Computed values

At the DFT-HSE06 level, cubic sodium tungstate shows a magnetic moment of 0.0 μB/atom. At the HSEsol level, Ba23 Mo8 O48 Pb1 [P1̄, #2] shows a magnetic moment of 0.0 μB/atom.